Computed values

The reaction [C5H9O2]* + Ru(tmm)(CO)3 → [C5H9O2]Ru(tmm)(CO)2* + CO (Ru(tmm)(CO)3 = tricarbonyl(trimethylenemethane)ruthenium) at a full inhibitor layer of pivalic acid (bound by tBuCOOH + OH* → C5H9O2* + H2O; 2.8 per nm²) on amorphous SiO2 film surface with an areal OH density of 4.1/nm² (surface cell area 1.45 nm², p = 10 Pa) was studied in transition-state theory on HSE06-D3(BJ)//r²SCAN+rVV10 (remark: not checked against measurements; an unconfirmed saddle; one patch of a glass that a learned potential made; the slab has a lower form; with estimated vibrations), where its Arrhenius activation energy referenced to the adsorbed state at 250 °C equals 2.11 eV, its log10 k_fwd (k_fwd in s⁻¹, adsorbed reactant) at 250 °C equals -8.4, its log10 of the reverse rate constant in s⁻¹ at 250 °C equals 8.7 and its log10 of the reactive sticking coefficient at 250 °C equals -20.9.